According to MGGAC, orthorhombic chromium monoboride (strained +4.5% in shear between [001] and [100]) has a density of electronic states g(E) within roughly 0.2 eV on either side of the Fermi level of 0.608 states/eV per atom and an average Fermi velocity of 3.563 10⁵ m/s. At the HSE level, Th2CrSnN2As2 (space group P-4m2) shows a density of electronic states g(E) within roughly 0.2 eV on either side of the Fermi level of 0.225 states/eV per atom, a degree of spin polarisation around E<sub>F</sub> of -73.92 % and a maximum spin magnetic moment on a single atom of 3.928 μ_B.